DFT results

monoclinic Ac2Lu2STe5 in Cm, (010)-plane biaxial strain: -2.4%, cell clamped out of plane by optB86b-vdW -> calculated band gap 0.0 eV